Simulation summary

When TiNb3C2Ge2 (P3m1) is calculated with GGA-PBEsol, the lowest optical-branch frequency at the BZ center (negative for an imaginary mode) is 99.03 1/cm, the ab-plane electron-phonon resistivity at 300 K is 22.02 μΩ cm, the phonon-limited resistivity along the c axis at 300 K is 48.77 μΩ cm, the λ_e-ph is 0.770 and the electronic mean free path ℓ at 300 K is 5.260 nm.
When HfTiSe2Te2 (P3m1) (on the lattice of HfZrSe2Te2) is calculated with rVV10, the lowest optical-branch frequency at the BZ center (negative for an imaginary mode) is 18.57 1/cm.